a random bcc Mo0.5Nb0.5 alloy was studied in r2SCAN meta-GGA, where its mean Bader charge of Mo equals -0.36 e and its mean Bader charge of Nb equals 0.36 e.
Within r2SCAN meta-GGA, Mo2C (Pbcn) is found to have a mean Bader charge of Mo of 0.80 e and a mean Bader charge of C of -1.61 e.